Calculated properties

Compound  Space group  Theory  Separation of the Weyl points nearest the Fermi level by HSE06 [Å⁻¹]  Log10 of the conduction electrons per cm³ at 300 K by HSE06
NaCdAs (sodium cadmium arsenide)  P4/nmm  HSE06 with spin-orbit coupling  0.00  15.3
As4Sb2Sn2Sr  P-3m1  HSE06 with spin-orbit coupling  0.00  19.2